Crystal; Symmetry; Case; Method; Remark; Result
gaseous Ru(C2H4)(CO)2; -; name: dicarbonyl(ethylene)ruthenium; ωB97M-V without VV10//ωB97X-D3(BJ); -; dipole moment 2.70 D
Sb in place of one Ru atom 2.3 Å below the stepped Ru(10-15) surface; -; -; rev-vdW-DF2; this method missed its lab check on pure metals; "energy change on replacing one ruthenium atom with antimony drawn from gaseous SbH₃ less 3/2 H₂, the removed atom going to solid ruthenium -0.72 eV; segregation energy relative to the equivalent site 3.9 Å below the surface (negative if this site is favored) -0.16 eV"
a-SiCN:H with 39 at.% H (modeled as Si₃₆N₂₂C₂₈H₅₄); -; reaction Si-C + HF → Si-F + H-C of one molecule with one Si-C bond, at one 1.92 Å bond picked for a low transition state, with the attacked Si bonded to 2 N and 2 C, and the leaving C to 1 H and 3 Si at angles of 93°, 102° and 146° to the bond; r2SCAN on r2SCAN+rVV10 geometries; "barely checked against measurements; the glass is a bond-switching model; probably about 0.2 eV too low, to judge by coupled cluster on molecules"; "ΔE‡ (relative to the separated gas molecule and glass) 0.31 eV; barrier height from the molecule's lowest-energy configuration adjacent to the bond 0.57 eV"
acid hydrolysis of the Si–O bond in the SiO₂ cluster model Si(OH)₃-OSi(OH)₃ by aqueous H₃O⁺; -; 4 further explicit waters, etchant at 1 mol/L, associative path; LC-ωPBE-D3(BJ)/SMD//B3LYP-D4; "this method missed its lab check; in ωB97M-V/SMD it lies below a neighboring minimum, so is no barrier from that side; a structure keeps a stray imaginary mode; probably too high, as the hydronium must stay beside the bond"; ΔG‡ for H transfer via TS3 measured from the separated reactants at 25 °C 73.3 kJ/mol
the 180° domain wall on (010) in polar orthorhombic (Pca21) Hf0.911Si0.089O2; -; with the tetragonal pattern reversed and the polar layers in register, which is locally Pbca, one random arrangement of 168 sites; PBEsol on r2SCAN+rVV10 geometries; not checked against measurements; DW energy 18 mJ/m²
gas-phase reaction RuCp(dmpd) + H2 → RuCpH + Hdmpd; -; dmpd: 2,4-dimethylpentadienyl; CCSD(T)//PBE0-D3(BJ); "not checked against measurements; the saddle lies below the separated products; oxidative addition wasn't searched"; one-step barrier height in enthalpy at 298 K with respect to the free reactants 200.2 kJ/mol
bond scission of adsorbed CH₂NCH that gives CH₂N* and CH* on the Si-terminated (101̄2) surface of TaSi₂; -; -; harmonic transition-state theory on r2SCAN+rVV10//rev-vdW-DF2; "the same calculation in rev-vdW-DF2 missed its lab check on barriers; the surface itself rearranges; the barrier may be far too high, as the path may not begin at the reactant's lowest pose"; "log₁₀ of the forward rate constant kf (s⁻¹) at 200 °C 2.7; log₁₀ of the forward rate constant kf (s⁻¹) at 300 °C 4.6; log₁₀ of the forward rate constant kf (s⁻¹) at 400 °C 5.9; log10(k_rev/s⁻¹) at 300 °C, per site at unit coverages -2.8"
imidazole adsorbed on α-cristobalite SiO2(101) with 4.9 single silanols per nm²; -; coverage 0.61 per nm², intact; HSE06-D3//r2SCAN+rVV10; the same calculation in r2SCAN+rVV10 missed its lab check; energy of adsorption, negative when adsorption is favorable -1.12 eV
YCuIn; P6̄2m; r2SCAN structure; HSE06; -; "ρ₀λ product along a (constant mean free path approximation) 36.8 ×10⁻¹⁶ Ω m²; product of bulk resistivity and electron mean free path for current along c, with constant mean free path 9.79 ×10⁻¹⁶ Ω m²; ratio λ/⟨σ⟩ of mean free path to direction-averaged conductivity (constant λ) 19.2 ×10⁻¹⁶ Ω m²"
one Rh atom on free-standing graphene with a single C vacancy, at 2% biaxial tension; -; -; HSE06+rVV10 on r2SCAN+rVV10 geometries; the same calculation in r2SCAN+rVV10 missed its lab check; "Eb at the lowest-energy site, relative to the free atom (positive = bound) 8.53 eV; relative energy of the permeation transition state (reference: isolated atom) -5.57 eV; energy relative to an adatom on the pristine sheet at its deepest site -7.05 eV; energy relative to an adatom on the pristine sheet at the transition state for passing through -4.10 eV"
monoclinic hafnium oxide; P2₁/c; interstitial titanium atom, net spin 1 μB at charge +1 and 0 μB at charge 0; DD-r2SCAN; the spin is unsure; "ΔQ in the one-dimensional configuration coordinate diagram (+1/0) 3.00 amu^½ Å; peak atomic displacement for the +1/0 charge-state pair 0.19 Å"
the gas-phase reaction PH2(OSiMe3) → PH2 + OSiMe3; -; -; CCSD(T)//PBE0-D3(BJ); not checked against measurements; bond dissociation energy at 298 K (as an enthalpy) 387.5 kJ/mol
Al₀.₂₅Ga₀.₇₅N grown pseudomorphically on GaN(0001); -; "N atom (bonded to 4 Ga at 1.94 to 1.96 Å; 5.0 Å from the defect's centre; 1.0 Å into the GaN from the interface at the N face (000-1) of GaN) at interstitial H (charge -1; 0.3 Å into the Al0.25Ga0.75N from the interface at the N face (000-1) of GaN) in a stack"; HSE06 ΔSCF; "atoms' shifts narrowly missed their lab check; one small model of the interface; the alloy is an ordered stand-in"; N 1s binding energy minus its average over interior sites of the GaN without the defect -0.34 eV
bare Cu(111); -; "surface Cu atom (bonded to H and 9 Cu; level with the adsorbate-free surface's top heavy atom; one of 3 alike) beside reacted SiH3Cl (split into ClH2Si (on Cu) and H (on Cu)), coverage 1.14 per nm²"; r2SCAN on r2SCAN+rVV10 geometries; other products may be lower; "ground-state partial charge on Cu from Bader analysis 0.09 e; Bader charge of Cu with the core hole (hole charge included) 0.59 e"
the gas-phase reaction SnMe3(OAc) → SnMe3 + OAc; -; -; a collision-limit estimate on r2SCAN-D4//PBE0-D3(BJ); not checked against measurements; "upper limit of log10 k∞ (k∞ in s⁻¹) at 200 °C -21.0; upper limit of log10 k∞ (k∞ in s⁻¹) at 300 °C -14.0; upper limit of log10 k∞ (k∞ in s⁻¹) at 400 °C -9.0"
clean Mo(110) surface; -; tricarbonyl(2,3-dimethylbutadiene)ruthenium adsorbed, 1.12 nm² cell, gas at 10 Pa; transition-state theory on rev-vdW-DF2//r2SCAN+rVV10; this method missed its lab check on desorption; log10 of the equilibrium fractional coverage by the intact molecule at 250 °C, ignoring reactions 0.0